r2SCAN predicts that a (202̄1) slab of C2 Re1 Ti1 (P6₃/mmc, No. 194) has a surface energy σ of 2.1 J m⁻².